Calculated properties

In$_4$Cu (I4/mmm, no. 139), under uniaxial strain of +1.5% in the [100] direction / RPBE / electronic density of states near the Fermi level (within about 0.2 eV) 0.383 states/eV per atom
In6TeSSe4, 2D sheet, +3.2% uniaxial strain in its plane, at right angles to a shortest lattice vector / HSE06@PBE / calculated E$_g$^dir 1.923 eV
Pb3CdS4 (R-3m), +3% biaxial strain in the (0001) plane / SevenNet-0 (machine-learned potential) / mean atomic volume 26.0 Å^3/atom
ordered Sc$_{0.75}$Ga$_{0.25}$N (Pmmm, no. 47) / PBEsol / VRH shear modulus G 141.9 GPa / VRH-averaged elastic modulus E 348.3 GPa / Poisson's ratio (Voigt–Reuss–Hill average) 0.227 / longitudinal acoustic velocity (polycrystalline average) 8.946 km s⁻¹ / transverse acoustic velocity v$_T$ in polycrystalline form 5.314 km s⁻¹